[BEEF-vdW] La2AgCu in Pmn21, (100) slab, 7.0 Å thick: density of states within about 0.2 eV of the Fermi level = 1.188 states/eV per atom
[PBEsol] BaFe2Se4 in I4/m (remark: not the ground state; doubtful): density of states within about 0.2 eV of the Fermi level = 0.787 states/eV per atom
[vdW-DF-cx] ZrAg4 in Immm, (001) surface, 21.8 Å film: density of states within about 0.2 eV of the Fermi level = 0.466 states/eV per atom
[vdW-DF-cx+SOC] CaCo2Sn2 in I4/mmm, (100) surface, 6.3 Å film: density of states within about 0.2 eV of the Fermi level = 1.294 states/eV per atom, largest spin moment on one atom = 1.364 μB, largest orbital moment on one atom, in size = 0.171 μB
[HSE03] AuCu2NiSn2 in C2/m, (100) slab, 13.0 Å thick: density of states within about 0.2 eV of the Fermi level = 0.351 states/eV per atom
[rVV10] InAlTe3 in R3m: density of states within about 0.2 eV of the Fermi level = 0.286 states/eV per atom
[r2SCAN] Hf2As in P-62m, (10-10) surface, 18.7 Å film: density of states within about 0.2 eV of the Fermi level = 0.561 states/eV per atom
[PBEsol] CrCo3 in P63/mmc, (0001) slab, 3.9 Å thick (remark: doubtful): density of states within about 0.2 eV of the Fermi level = 1.117 states/eV per atom, spin polarisation near the Fermi level = -64.17 %, largest spin moment on one atom = 1.599 μB